Calculated properties

Calculations on MoO2Cl2 (Pmc21) with DFT-HSE06 yield a computed E_gap of 3.24 eV. With DFT-HSE06, we obtain for Ba2ZrPtO6 (#225) a computed E_gap of 3.27 eV. Calculations on Sc2SeS (P63/mmc) with WC yield a computed E_gap of 0.00 eV. Calculations on La3In2 (#71) (-3.6% biaxial strain in the (010) plane, other dimensions held) with HSEsol+SOC yield a computed E_gap of 0.00 eV. With evGW0@r2SCAN, we obtain for AlTe (#166) (+1.5% biaxial strain in the (0001) plane, other dimensions held) a computed E_gap of 1.85 eV. With DFT-PBEsol, we obtain for Rb3SeO4F (P-43m) a computed E_gap of 4.00 eV. With DFT-r2SCAN, we obtain for KLi2F3 (#139) a computed E_gap of 8.18 eV. With ωB97X, we obtain for Cs2AuI (#225) a computed E_gap of 7.38 eV. With DFT-HSE06, we obtain for Ca3Cd2Al (#123) (on the lattice of Ca3Mg2Al) a computed E_gap of 0.00 eV. Calculations on PbGe6Si (#156) with HISS yield a computed E_gap of 0.00 eV. Calculations on Li2HgSiS2Se2 (#42) with DFT-HSE06 yield a computed E_gap of 2.30 eV. With DFT (LDA), we obtain for SrAuAs (#63) a computed E_gap of 0.00 eV. Calculations on Pb2SnS3 (#71) (+1.5% biaxial strain in the (010) plane, other dimensions held) with DFT-r2SCAN yield a computed E_gap of 0.31 eV. Calculations on Ti3Cu3SiGe2 (#189) (on the lattice of Sc3Cu3SiGe2) with optPBE-vdW yield a computed E_gap of 0.00 eV. With DFT-HSE06, we obtain for ordered RbTa0.5Nb0.5S3 (#44) (remark: doubtful: the cells may differ in a second way, such as a distortion that only some of them made, so their differences needn't come from the stated change) a computed E_gap of 2.28 eV. Calculations on Hf6NiSb2 (#189) with DFT-HSE06 yield a computed E_gap of 0.00 eV.